## GaInSSe₂TeZn [P1]
SOGGA results
remark: doubtful: it includes the strain energy of another functional's geometry
ZnInGaSe₃Te–ZnInGaS₃Te mixing energy (P1 endmembers as reference): 1.686 meV/atom